Calculated properties

Calculations on the dissociation of adsorbed CH₃CH₂I into adsorbed CH₂CH₂I and H on CH₂CHCH₂-precovered Mo(110) (2.7 CH₂CHCH₂ per nm²) (1.12 nm² cell) with optB88-vdW//rev-vdW-DF2 (remark: not checked against measurements) yield an energy change of the surface reaction, each species adsorbed on its own of 0.09 eV.

Calculations on the reaction SiN(C(CH3)(NCH3))(CH3)* → Me-amd* + Si* on Ni(111) (Me-amd: N,N'-dimethylacetamidinate) with rev-vdW-DF2 (remark: not checked against measurements) yield an energy change of the surface reaction, each species adsorbed on its own of 0.11 eV.

With optB88-vdW//r2SCAN+rVV10, we obtain for the reaction [C4H10O3P]H* + HfCl4 → [C4H10O3P]HfCl3* + HCl at a full inhibitor layer of butylphosphonic acid (bound by BuPO3H2 → PC4H10O3* + ½ H2; 5.7 per nm²), less one molecule per cell, on bare Ru(0001) surface (1.57 nm² cell) (remark: not checked against measurements; the reference layer relaxed to a lower form) an adsorbed-product state energy with respect to the isolated reactants of -1.86 eV and a reaction energy between isolated reactants and isolated products of -1.43 eV.

Calculations on CCC* + C* formation from the star isomer of C4* on the (211) surface of rhodium (star-C4: three bare carbon atoms around a fourth) with RPBE//rev-vdW-DF2 (remark: not checked against measurements) yield an energy change of the surface reaction, each species adsorbed on its own of -1.18 eV.

With r2SCAN on r2SCAN+rVV10 geometries, we obtain for the reaction Zr-O + NH3 → Zr-NH2 + H-O of one molecule with one Zr-O bond in ZrO₂ in the amorphous state (at one 2.02 Å bond picked as typical, with the attacked Zr bonded to 7 O, and the leaving O to 3 Zr at angles of 107° and 145° to the bond) (remark: the same calculation in r2SCAN+rVV10 missed its lab check on reaction energies; a learned potential made the glass; other bonds change too; the search is unsure in glasses with a metal; the attacked bond doesn't fully break) an E(product) − E(empty glass) − E(free molecule) of 2.05 eV.

Calculations on the reaction HfI4 → HfI3* + I* at a full inhibitor layer of butanethiol (bound by BuSH → C4H9* + S* + ½ H2; 2.7 per nm²), less one molecule per cell, on bare W(110) (1.48 nm² cell) with rev-vdW-DF2//r2SCAN+rVV10 (remark: not checked against measurements; the inhibitors move aside, over an unknown barrier) yield an adsorbed-product state energy with respect to the isolated reactants of -3.30 eV.

With HSE06-D3(BJ)//r2SCAN+rVV10, we obtain for the reaction O-SiMe2(NMe2)* + O3 → O-SiMe(NMe2)(CH2-OOOH)* (oxidant's insertion; following O-H* + SiMe2(NMe2)2 → O-SiMe2(NMe2)* + HNMe2; the grafted Si is bonded to one O of the surface) on α-cristobalite SiO₂(101) surface with a single-silanol density of 4.9 nm⁻² (1.63 nm² cell) (remark: not checked against measurements) a reaction energy from separated reactants to product of -1.73 eV and a reaction energy for the lowest-energy site found, from separated reactants to product of -2.06 eV.

With RPBE//rev-vdW-DF2, we obtain for the reaction Ir(C2H4)(Cp)* → Ir(Cp)* + C2H4* on Ir(211) (remark: this method puts whole depositions too far uphill) an energy change of the surface reaction, each species adsorbed on its own of -1.14 eV.

Calculations on the etch step (*Si)2SiBr2 + F(g) → (*Si)SiBr2F + *Si• (F• breaking the Si-Si back bond; once the site has reacted with 1 Br2) on Si(100)-(2×1):Br with one Br on each dimer atom (1.18 nm² cell) with r2SCAN+rVV10 (remark: not checked against measurements; includes the strain of a crowded layer; its electronic state is in doubt; one ligand starts as a bridge to another atom; other bonds change too) yield a reaction energy relative to the separated reactants of -3.90 eV.

Calculations on the bond-breaking step that turns adsorbed CH₂C into adsorbed CHC plus hydrogen adatom on Si/Ti-terminated Ti₅Si₃(0001) with rev-vdW-DF2 (remark: not checked against measurements; the program warned about an electronic state) yield an energy change of the surface reaction, each species adsorbed on its own of -1.76 eV.

With rev-vdW-DF2//r2SCAN+rVV10, we obtain for the etch step *AlCl + *Cl → AlCl2(g) (the Al is an adatom, and takes Cl from the terrace) on RuAl(110) with 4.0 Cl per nm² on its terrace (1.00 nm² cell) (remark: not checked against measurements; its electronic state is in doubt; r2SCAN+rVV10's magnetism here may be an artefact) a ΔEr for forming the adsorbed products, before they desorb of 0.17 eV and an E(adsorbed product, lowest form found) − E(reactant state) of 0.16 eV.

With HSE06-D3(BJ)//r2SCAN+rVV10, we obtain for the reaction SiH4(g) → SiH3* + H* (dissociative adsorption) at two neighbouring top atoms (bare Si and bare Si) on otherwise H-passivated 4H-SiC(0001) (0.98 nm² cell) (remark: not checked against measurements; its electronic state is in doubt) a reaction energy from separated reactants to product of -3.36 eV.

Calculations on the reaction O-H* + hexyne → O-(hexyne·H)* (hexyne = 3-hexyne) on amorphous HfO2 with 6.7 OH per nm² (1.19 nm² cell) with rev-vdW-DF2//r2SCAN+rVV10 (remark: not checked against measurements; one patch of a glass that a learned potential made) yield an adsorbed-product state energy with respect to the isolated reactants of -1.78 eV.

Calculations on the reaction SbH3(g) → SbH2* + H* (dissociative adsorption) at neighbouring atoms of two dimers in one row (bare Ge and bare Ge) on clean Si(001) 2×1 (2.36 nm² cell) with r2SCAN+rVV10 (remark: not checked against measurements) yield a reaction energy from separated reactants to product of -1.94 eV.

With rev-vdW-DF2, we obtain for SiCl(ads) + H(ads) → HCl(ads) + Si(ads) on Si-terminated tetragonal WSi₂(112) (remark: not checked against measurements) an energy change of the surface reaction, each species adsorbed on its own of 1.27 eV.

Calculations on NH₂(ads) → NH(ads) + H(ads) on Al-terminated γ-TiAl(110) with r2SCAN+rVV10//rev-vdW-DF2 (remark: not checked against measurements; the slab's lower magnetic state isn't used) yield an energy change of the surface reaction, each species adsorbed on its own of -0.66 eV.

With rev-vdW-DF2, we obtain for the reaction HCl* + O* → OH* + Cl* on Mo/Si-terminated tetragonal MoSi2(110) (remark: not checked against measurements) an energy change of the surface reaction, each species adsorbed on its own of -0.79 eV.

Calculations on the scission of chain-like *C6 into *CCCC and *C2 on the Co/Si-terminated (100) facet of CoSi (chain-C6: a chain of bare carbon atoms) with optB88-vdW//rev-vdW-DF2 (remark: not checked against measurements) yield an energy change of the surface reaction, each species adsorbed on its own of 0.69 eV.

Calculations on the bond-breaking step that turns adsorbed TiH(NH₂)Cl into adsorbed Ti(NH₂)Cl plus hydrogen adatom on N/Ti-terminated TiN(100) with rev-vdW-DF2 (remark: this method puts whole depositions too far uphill) yield an energy change of the surface reaction, each species adsorbed on its own of 0.88 eV.

With RPBE//r2SCAN+rVV10, we obtain for the reaction As (adatom) + P (top layer) → As (top layer) + P (adatom) (an adatom's exchange into the top layer) on bare GaP(110) surface (1.25 nm² cell) (remark: not checked against measurements) a reaction energy (negative = exothermic) of 0.46 eV.

With r2SCAN on r2SCAN+rVV10 geometries, we obtain for the reaction Si-CH3 + NH3 → Si-NH2 + CH4 of one molecule with one Si-CH3 bond in porous OSG (SiCOH) network of composition Si₂₇C₁₈O₄₅H₅₄ with three Si atoms for every two methyl groups (lowest found in a search over such bonds) (remark: the same calculation in r2SCAN+rVV10 missed its lab check on reaction energies; the glass is a bond-switching model) an E(reacted glass) + E(gas-phase by-product) − E(pristine glass) − E(gas-phase reactant) of -0.81 eV.

Calculations on the reaction chain-C6* → CCCCC* + C* on Al-terminated Al3Ta(110) (chain-C6: a chain of bare carbon atoms) with optB88-vdW//rev-vdW-DF2 (remark: not checked against measurements) yield an energy change of the surface reaction, each species adsorbed on its own of 0.72 eV.